Computed values

- nitrogen substituting for oxygen in amorphous indium gallium zinc oxide (In:Ga:Zn = 3:2:1), at an O site with original Ga–O bonds of 1.88 and 1.89 Å and In–O bonds of 2.25 and 2.29 Å: HISS (remark: a learned potential made the glass; not checked against measurements, and a related check on crystals missed; a single hole may be bound too weakly; one site in one model) (+/0) thermodynamic transition level below the conduction band edge 1.25 eV, (0/−) thermodynamic transition level below the conduction band edge 1.41 eV, (+/0) thermodynamic transition level above the valence band edge 2.07 eV, (0/−) thermodynamic transition level above the valence band edge 1.91 eV
- gas-phase reaction InMe2(NHMe) → InHMe2 + HN=CH2: ωB97M-V//PBE0-D3(BJ) (remark: not checked against measurements) ΔH^‡(298 K), single step 141.2 kJ mol⁻¹, ΔG^‡ for one step at 298 K, 1 bar 146 kJ mol⁻¹, ΔG^‡ for one step at 500 K, 1 bar 148 kJ mol⁻¹, ΔG^‡ for one step at 700 K, 1 bar 151 kJ mol⁻¹